Computed values

| compound | symmetry | case | method | calculated energy gap [eV] |
|---|---|---|---|---|
| tetragonal Ag2CdGeSe4 | #121 | cell parameters taken from Ag2CdSnSe4 | rev-vdW-DF2 | 0.00 |
| Na4Au2PSb | Amm2 | - | optB88-vdW | 0.43 |